First-principles data

Ni9Al6Si10 [R3m] by DFT (r2SCAN) → shear modulus of elasticity 88 GPa, modulus of elasticity in tension 224 GPa
Cs2KYH6 [Fm-3m] by DFT (r2SCAN) → atomic volume 22 A^3/atom
LaBe2Ge2 [I4/mmm] by DFT (r2SCAN) → ΔHf -0.4 eV/atom
Li3B2N2 [Immm] by r2SCAN+rVV10 → bulk modulus 129 GPa
Tc3Co(20-21) surface [P6_3/mmc], spin-unpolarized by DFT (r2SCAN) → electron work function 4.8 eV
ordered In0.4Al0.6P(310) surface [Cmc2_1] by DFT (r2SCAN) → specific surface energy 0.8 J m⁻²
Zr9O2N4(01-14) surface [P-3c1] by DFT (r2SCAN) → specific surface energy 2.1 J m⁻²
RbMo2O4F5(010) surface [Imm2] by r2SCAN+rVV10 → depth of the valence band maximum below the vacuum level in semilocal DFT 9.19 eV, electron affinity (semilocal DFT) 5.81 eV
Ba4Sr12LaAsS16 [I4/mmm], spin-unpolarized by r2SCAN+rVV10 → ΔHf -2.4 eV/atom
CsMg2Rh8Ge2As3 [P4/mmm] by DFT (r2SCAN) → net spin moment 0.0 Bohr magnetons per atom
Ga5AlSb5As [P3m1] by hybrid DFT (HSE06) → calculated band gap Eg 0.5 eV
YZn12 [I4/mmm], (101) surface, another cut by DFT (r2SCAN) → specific surface energy 1.1 J m⁻²
Th2ScBi2Se [P-3m1] by r2SCAN+rVV10 → shear modulus of elasticity 32 GPa, modulus of elasticity in tension 85 GPa
ordered InSe0.75S0.25(11-20) surface [P6_3mc] by RPBE → RPBE adsorption energy of C 4.41 eV
La23Pt7Cd4 [P63mc], neutral Cd vacancy by DFT (r2SCAN) → vacancy-induced change in total magnetic moment 0.29 μ_B
Pt3AlGeSi(100) surface [P2_1/c] by DFT (r2SCAN) → electron work function 4.9 eV
SnGe3(SeO3)8 [P2_1/c] by hybrid DFT (HSE06) → calculated SOC-corrected band gap 5.10 eV
CsLi2I3 [Cmcm] by r2SCAN+rVV10 → ΔHf -1.5 eV/atom
Cu4HfTe4 [I-42m] by hybrid DFT (HSE06) → calculated direct gap Eg^dir 2.25 eV
ZrNbGa2Al2 [C2/m] by DFT (r2SCAN) → net spin moment 0.0 Bohr magnetons per atom
CaMgGaSiAs [P3m1] by DFT (r2SCAN) → net spin moment 0.0 Bohr magnetons per atom
BaCd2WN4 [I-42m] by hybrid DFT (HSE06) → calculated band gap Eg 2.1 eV
KMo14Sb4 [P4/mmm] by DFT (r2SCAN) → net spin moment 0.0 Bohr magnetons per atom
Ca24Sn3PoO32 [Pm-3m] by DFT (r2SCAN) → atomic volume 15 A^3/atom